{"compound": "Si-O scission by HO2⁻(aq) (no O-O scission in the anion, SiO2 modeled as the cluster Si(OH)3-OSiH3)", "system": "3 additional explicit water molecules, 1 M etchant, associative mechanism", "method": "ωB97M-V/SMD//B3LYP-D4", "remark": "this method missed its lab check", "complexation free energy at 25 °C (reactant complex minus separated reactants) [kJ mol⁻¹]": -18.3, "Gibbs free energy of the first transition state (Si-O bond formation) relative to the separated reactants at 25 °C [kJ mol⁻¹]": 18.1, "ΔGIM relative to the sum of the isolated reactants (adduct intermediate, T = 25 °C) [kJ mol⁻¹]": 3.8, "G(TS2) − G(separated reactants) for the Si–O bond-breaking step at 25 °C [kJ mol⁻¹]": 47.8, "Gibbs free energy of the product complex relative to the separated reactants at 25 °C [kJ mol⁻¹]": 5.8}
{"compound": "an N dangling bond (backed by two Si) with added H near the interface of SiO2 on Si3N4", "system": "5.1 Å into the amorphous Si3N4 from interface 1", "method": "r²SCAN", "remark": "one site in one model; a lower structure may be missing; not checked against measurements", "reaction energy of passivation with H2 as the atomic reservoir, EF at midgap of amorphous Si3N4 (negative if exothermic) [eV]": -1.27}